DFT results

formula & symmetry & case & functional & remark & result \\
\hline
Te3 Tl2 & C2/c & - & r2SCAN & no self-trapped carrier was found & self-trapping energy for holes 0.00 eV \\
Cu2 Nd1 Si2 & I4/mmm & - & r2SCAN & - & crystal density 6.64 g/cc; D(E_F) 0.238 per eV per atom \\
Mn1 Se4 Ti1 & P2/m & - & r2SCAN+rVV10 & - & exfoliation energy 20.7 meV/Å^2; exfoliation energy E_exf (dispersion term omitted) 4.44 meV/Å^2 \\
Cu1 La4 Pd3 & Pmm2 & face: (0 0 1) & r2SCAN & - & area fraction of {001} facets in the Wulff shape 27 % \\
La1 N3 Ta1 & P2₁/c & - & r2SCAN & - & atomic volume 13.7 Å³/atom \\
2H delafossite CuCoO₂(11-20) surface & - & spin-restricted & r2SCAN+U+rVV10 & - & surface formation energy 2.07 J/m^2 \\
Ba3 O5 Ti1 & I4/mcm & - & r2SCAN & - & energy of the next band above the CBM at the same k-point, relative to the CBM 0.50 eV; minimum energy spacing between the highest and second-highest valence bands near the band edge 0.00 eV; m_h* along the lightest direction 0.97 m_0; magnitude of the exchange splitting of the valence band edge 0.00 eV; vertical energy spacing from the valence band edge to the next band below 0.00 eV \\
Y2Si3 & P-1 & - & r2SCAN & - & atomic volume 20.5 Å³/atom \\
orthorhombic GeS & Pnma & - & optB86b-vdW & - & exfoliation energy 36.2 meV/Å^2 \\
Sc4HfSiN4 & R-3m & - & r2SCAN & - & net magnetization 0.00 Bohr magnetons per atom \\
Mg1 O60 Ti24 Zn11 & Imm2 & - & r2SCAN & - & E_form -2.83 eV per atom \\
Ir3 Ni7(11-2) surface & C2/m & - & r2SCAN & - & adsorption energy E_ads of H at the r2SCAN level -0.60 eV; ΔE_CO* (r2SCAN) -2.381 eV; r²SCAN adsorption energy difference ΔE_H − ΔE_CO 1.78 eV \\